With PBEsol on HSE06 geometries, we obtain for the vacancy-Al pair (VO–AlLa) in hexagonal La2O3 (charge -1, spin 1/2, on the O site with 4 La at a mean 2.39 Å, about Cs symmetry, nucleus: Al with 3 O at 1.84 to 1.86 Å, part of the defect, 3.93 Å from the atom with the most spin) a ²⁷Al quadrupolar coupling constant of 7.52 MHz and a Voronoi spin population of the atom of -0.005 electrons. With GGA-PBEsol, we obtain for anatase-phase TiO2 with 1 La substituted for Ti and 1 Li inserted interstitially in a cell of 16 formula units (lowest in energy of the arrangements tried, cell shape and volume relaxed, space group P1, parent anatase cell axes with a ≤ b) (remark: the same calculation in PBEsol on the r2SCAN+rVV10 structure missed its lab check) an ε_∞,aa of 6.31, an ε_∞ along b of 6.26 and a c-axis electronic dielectric constant of 5.80.